Simulation summary

Calculations on C2HfN2V3 [P3m1, No. 156] with SCAN (remark: doubtful: it includes the strain energy of another functional's geometry) yield a ΔE_f of -0.74 eV/atom.
With r2SCAN+D3(BJ), we obtain for AgInS4Zn2 [I-42m, No. 121] a ΔE_f of -0.81 eV/atom.
Calculations on BaO6SrTa2 [P4/mmm, No. 123] with r2SCAN+rVV10 yield a ΔE_f of -3.20 eV/atom.
Calculations on CTeZr2 [P63/mmc, No. 194] with r2SCAN yield a ΔE_f of -1.08 eV/atom.
Calculations on Cd2PbSTe3Zn [Amm2, No. 38] with r2SCAN yield a ΔE_f of -0.45 eV/atom.
With r2SCAN-L, we obtain for As2B3InN2 [P3m1, No. 156] a ΔE_f of 0.12 eV/atom.
With r2SCAN+SOC, we obtain for AgLa3N3 [P4/mmm, No. 123] a ΔE_f of -1.22 eV/atom.
With RPA@r2SCAN, we obtain for HfTaNbIr [F-43m] a ΔE_f of -0.46 eV/atom.
Calculations on AuCsMgSe2 [Cmme, No. 67] with MACE-MPA-0 (machine-learned potential) yield a ΔE_f of -0.99 eV/atom.
With LDA, we obtain for Au3Hf2Rh [P4mm, No. 99] a ΔE_f of -0.73 eV/atom.
With r2SCAN, we obtain for AlIn3N3P [Cm, No. 8] a ΔE_f of -0.34 eV/atom.
With LDA, we obtain for CsKBr2 [R-3m] a ΔE_f of -2.01 eV/atom.